Simulation summary

Within HSE06, O<sub>C</sub> in zinc-blende carborundum (3C polytype, charge +1, spin 1/2, about Td symmetry, nucleus: C with 4 Si at 1.88 to 1.89 Å, 3.59 Å from the atom with the most spin, mean of 6 alike) (remark: the cell is far too small for this state) is found to have a ¹³C Fermi contact term a of 17.5 MHz, a dipolar ¹³C hyperfine coupling constant T (A∥ = a<sub>iso</sub> + 2T) of -0.03 MHz, a Voronoi spin population of the atom of 0.003 electrons and an integrated s spin density inside the atomic PAW sphere of 0.002 electrons.